hexagonal TiNiGa (No. 189) / MS-B86bl / D(E) averaged from about 0.2 eV below to about 0.2 eV above EF 0.557 states/eV per atom
monoclinic Na₃Ag₂AuF₆ (No. 12), (001) plane strained biaxially by +1.6%, remaining dimensions unchanged / DFT-PBEsol / static dielectric constant 5.9